According to r2SCAN, Li2AgP2O7 (C2/c) has a V_zz(Li) of -0.07 ×10²¹ V/m², an asymmetry parameter of the electric field gradient at Li of 0.69, an abs(C_Q) for Li of 0.067 MHz, a position of the highest-frequency peak in the lithium NQR spectrum of 0.036 MHz, a V_zz(Ag) of 1.80 ×10²¹ V/m² and an asymmetry parameter of the electric field gradient at Ag of 0.10.
At the r²SCAN+rVV10 level, C14H16N2O6 (P21/c) shows a V_zz(N) of -7.21 ×10²¹ V/m², an asymmetry parameter of the electric field gradient at N of 0.41, an abs(C_Q) for N of 3.56 MHz and a position of the highest-frequency peak in the nitrogen NQR spectrum of 3.04 MHz.
At the r2SCAN level, K3Tl3RuO8 (C2/m, no. 12) shows a V_zz(Ru) of 6.24 ×10²¹ V/m², an asymmetry parameter of the electric field gradient at Ru of 0.77, an abs(C_Q) for Ru of 69.4 MHz and a position of the highest-frequency peak in the ruthenium NQR spectrum of 19.1 MHz.
At the r²SCAN+U level, TlNiAtO6 (P312, no. 149) shows a V_zz(Tl) of -2.68 ×10²¹ V/m², an asymmetry parameter of the electric field gradient at Tl of 0.00, a V_zz(Ni) of 0.28 ×10²¹ V/m², an asymmetry parameter of the electric field gradient at Ni of 0.00, an abs(C_Q) for Ni of 1.08 MHz and a position of the highest-frequency peak in the nickel NQR spectrum of 0.542 MHz.
According to r2SCAN, Mg2Ir2Ga (P4/mbm) has a V_zz(Mg) of 2.60 ×10²¹ V/m², an asymmetry parameter of the electric field gradient at Mg of 0.56, an abs(C_Q) for Mg of 12.5 MHz, a position of the highest-frequency peak in the magnesium NQR spectrum of 3.56 MHz, a V_zz(Ga) of 18.7 ×10²¹ V/m² and an asymmetry parameter of the electric field gradient at Ga of 0.00.
At the r2SCAN level, Sc3Mg2Pt3 (P63/mcm, no. 193) shows a V_zz(Sc) of 2.56 ×10²¹ V/m², an asymmetry parameter of the electric field gradient at Sc of 0.76, an abs(C_Q) for Sc of 13.6 MHz, a position of the highest-frequency peak in the scandium NQR spectrum of 2.74 MHz, a V_zz(Mg) of 0.07 ×10²¹ V/m² and an asymmetry parameter of the electric field gradient at Mg of 0.00.
At the r2SCAN level, CrRu3Si2 (P4/mmm, no. 123) shows a V_zz(Cr) of 2.45 ×10²¹ V/m², an asymmetry parameter of the electric field gradient at Cr of 0.00, an abs(C_Q) for Cr of 8.88 MHz, a position of the highest-frequency peak in the chromium NQR spectrum of 4.44 MHz, a V_zz(Si) of -0.69 ×10²¹ V/m² and an asymmetry parameter of the electric field gradient at Si of 0.00.
According to r2SCAN, BaPbGeO4 (P212121, no. 19) has a V_zz(Ba) of 11.6 ×10²¹ V/m², an asymmetry parameter of the electric field gradient at Ba of 0.11, an abs(C_Q) for Ba of 65.9 MHz, a position of the highest-frequency peak in the barium NQR spectrum of 33.0 MHz, a V_zz(Pb) of -32.4 ×10²¹ V/m² and an asymmetry parameter of the electric field gradient at Pb of 0.30.
At the r2SCAN level, Y3Cu4P4O2 (I4/mmm, no. 139) shows a V_zz(Cu) of -4.72 ×10²¹ V/m², an asymmetry parameter of the electric field gradient at Cu of 0.65, an abs(C_Q) for Cu of 25.1 MHz, a position of the highest-frequency peak in the copper NQR spectrum of 13.4 MHz, a V_zz(O) of 1.22 ×10²¹ V/m² and an asymmetry parameter of the electric field gradient at O of 0.00.
At the r2SCAN level, La5Sn2O12 (C2/m, no. 12) shows a V_zz(Sn) of 6.11 ×10²¹ V/m² and an asymmetry parameter of the electric field gradient at Sn of 0.69.
According to r²SCAN+rVV10, RbAg2AsSe4 (I222, no. 23) has a V_zz(As) of -1.31 ×10²¹ V/m², an asymmetry parameter of the electric field gradient at As of 0.59, an abs(C_Q) for As of 9.89 MHz, a position of the highest-frequency peak in the arsenic NQR spectrum of 5.22 MHz, a V_zz(Se) of 47.9 ×10²¹ V/m² and an asymmetry parameter of the electric field gradient at Se of 0.53.
At the r²SCAN+U level, KFeB4O6F3 (P21/c, no. 14) shows a V_zz(K) of 1.29 ×10²¹ V/m², an asymmetry parameter of the electric field gradient at K of 0.82, an abs(C_Q) for K of 1.88 MHz, a position of the highest-frequency peak in the potassium NQR spectrum of 1.04 MHz, a V_zz(Fe) of 19.4 ×10²¹ V/m² and an asymmetry parameter of the electric field gradient at Fe of 0.19.
According to r²SCAN+rVV10, Au3SbS3 (P21/c, no. 14) has a V_zz(Sb) of -18.7 ×10²¹ V/m², an asymmetry parameter of the electric field gradient at Sb of 0.10, an abs(C_Q) for Sb of 246 MHz and a position of the highest-frequency peak in the antimony NQR spectrum of 73.5 MHz.
According to r2SCAN, Sc3HfRh4 (R-3m, no. 166) has a V_zz(Hf) of -0.42 ×10²¹ V/m², an asymmetry parameter of the electric field gradient at Hf of 0.00, an abs(C_Q) for Hf of 34.3 MHz and a position of the highest-frequency peak in the hafnium NQR spectrum of 7.34 MHz.
According to r2SCAN, monoclinic fergusonite-type holmium niobate has a V_zz(Nb) of -9.85 ×10²¹ V/m², an asymmetry parameter of the electric field gradient at Nb of 0.53, an abs(C_Q) for Nb of 76.2 MHz and a position of the highest-frequency peak in the niobium NQR spectrum of 12.4 MHz.
At the r²SCAN+U level, Ag5Fe2F12 (C2/m) shows a V_zz(Fe) of -8.52 ×10²¹ V/m² and an asymmetry parameter of the electric field gradient at Fe of 0.72.
At the r2SCAN level, HoV6Sn6 (P6/mmm, no. 191) shows a V_zz(V) of -5.96 ×10²¹ V/m², an asymmetry parameter of the electric field gradient at V of 0.95, an abs(C_Q) for V of 7.49 MHz and a position of the highest-frequency peak in the vanadium NQR spectrum of 1.45 MHz.
According to r2SCAN, double perovskite Ba2LuIrO6 has a V_zz(Ba) of 0.00 ×10²¹ V/m², a V_zz(Lu) of 0.00 ×10²¹ V/m², a V_zz(Ir) of 0.00 ×10²¹ V/m², a V_zz(O) of 7.32 ×10²¹ V/m², an asymmetry parameter of the electric field gradient at O of 0.00 and an abs(C_Q) for O of 4.53 MHz.
At the r2SCAN level, Fr2KCuF6 (Fm-3m) shows a V_zz(Fr) of 0.00 ×10²¹ V/m², a V_zz(K) of 0.006 ×10²¹ V/m², an asymmetry parameter of the electric field gradient at K of 0.00, an abs(C_Q) for K of 0.0094 MHz, a position of the highest-frequency peak in the potassium NQR spectrum of 0.0047 MHz and a V_zz(Cu) of 0.00 ×10²¹ V/m².
According to r²SCAN+rVV10, C9H10ClN3O5Ru (P-1, no. 2) has a V_zz(Ru) of 7.71 ×10²¹ V/m², an asymmetry parameter of the electric field gradient at Ru of 0.73, an abs(C_Q) for Ru of 85.7 MHz, a position of the highest-frequency peak in the ruthenium NQR spectrum of 23.7 MHz, a V_zz(Cl) of 14.0 ×10²¹ V/m² and an asymmetry parameter of the electric field gradient at Cl of 0.05.
At the r2SCAN level, Y2NiGa (P4/mmm) shows a V_zz(Ga) of -3.75 ×10²¹ V/m², an asymmetry parameter of the electric field gradient at Ga of 0.00, an abs(C_Q) for Ga of 15.5 MHz and a position of the highest-frequency peak in the gallium NQR spectrum of 7.76 MHz.
At the r²SCAN+U level, KLiWF6 (C2/c, no. 15) shows a V_zz(K) of -1.81 ×10²¹ V/m², an asymmetry parameter of the electric field gradient at K of 0.38, an abs(C_Q) for K of 2.64 MHz, a position of the highest-frequency peak in the potassium NQR spectrum of 1.35 MHz, a V_zz(Li) of 0.069 ×10²¹ V/m² and an asymmetry parameter of the electric field gradient at Li of 0.61.
At the r²SCAN+rVV10 level, BaCuSb2Te4 (Cmcm, no. 63) shows a V_zz(Ba) of -3.60 ×10²¹ V/m², an asymmetry parameter of the electric field gradient at Ba of 0.66, an abs(C_Q) for Ba of 20.5 MHz, a position of the highest-frequency peak in the barium NQR spectrum of 11.0 MHz, a V_zz(Cu) of -2.75 ×10²¹ V/m² and an asymmetry parameter of the electric field gradient at Cu of 0.12.
According to r2SCAN, AgB4O6F (C2) has a V_zz(Ag) of 8.26 ×10²¹ V/m², an asymmetry parameter of the electric field gradient at Ag of 0.34, a V_zz(F) of 15.3 ×10²¹ V/m² and an asymmetry parameter of the electric field gradient at F of 0.08.